PBE run on Mg₆S₃Te₂Se in P31m, #157 (remark: doubtful) finished: harmonic mean of the directional hole effective masses = 0.551 m_e
revPBE run on CdMn₂O₄ in Fddd, #70 finished: maximum atom-resolved spin moment = 3.152 μ_B
HSE06@PBE run on SrAg₂O₂ in I4₁/amd, #141 finished: theoretical band-gap energy = 2.61 eV
LDA run on wurtzite AlSb finished: theoretical min. direct gap = 1.056 eV; vs experiment: AlSb (cubic): smallest direct gap 2.3 eV (4.2 K, at the Γ point)
PBEsol run on PtNi₂ in P2/m, #10, +1.5% equibiaxial strain in (001) finished: mean density of states in a window of roughly ±0.2 eV centred on EF = 1.626 states/eV per atom, electron spin polarization in an energy window around EF = -61.24 %, maximum atom-resolved spin moment = 0.749 μ_B, ΔE vs. the undeformed cell = 7.239 meV per atom, mean in-plane normal stress in the tension-positive convention = 6.372 GPa
r²SCAN run on Li2VTe2 in P-4m2 (remark: doubtful: it includes the strain energy of another functional's geometry) finished: formation energy = -0.77 eV atom⁻¹
PET-OMat-S (machine-learned potential) run on YTaP₂Cl₂ in R3̄m, #166 finished: K0 = 62 GPa
r²SCAN run on CsCl-type LuHg (remark: without LO-TO splitting) finished: highest optical phonon frequency at Γ = 56 cm⁻¹